formula & space group & method & result & experiment \\
\hline
KCo2Te2 & Cmcm & DFT (r2SCAN) & volume 25 Å³/atom & - \\
Ta5Ge & P21/m & DFT (r2SCAN) & volume 18 Å³/atom & - \\
LaGaO3 & P4/mbm & DFT (r2SCAN) & density 7.25 g/cm³; cohesive energy 6.00 eV/atom & LaGaO3 (perovskite, Pnma): density 7.208 g/cm³ (from unit-cell volume) \\
ScF3 & P-3m1 & DFT (r2SCAN) & electronic permittivity by r2SCAN 2.63 & - \\